monoclinic KNaNbCl2Br4 in C2/m, 2/2 SL / DFT (r2SCAN) / avg. distance from K to its 11 NNs 3.587 angstrom / avg. distance from Na to its 11 NNs 3.546 angstrom